Calculated properties

Task: estimate the DFT-PBEsol result for the orthorhombic La2Mg4PdPt (010) surface (space group Amm2, No. 38) (8.5 Å slab).
Answer: work function 3.3 eV

Task: estimate the r2SCAN+SOC result for the orthorhombic Al3Au2Hf2RhZr (010) surface (space group Amm2, No. 38) (5.8 Å slab).
Answer: work function 3.6 eV

Task: estimate the DFT-HSE06 result for the monoclinic Cr2ScTe4 (001) surface (space group C2/m, No. 12) (18.4 Å slab) (remark: doubtful: this k-mesh is coarse for a metal).
Answer: work function 5.0 eV

Task: estimate the HSEsol result for the tetragonal PtY5Zn4 (110) surface (space group P4/mmm, No. 123) (10.0 Å slab).
Answer: work function 3.5 eV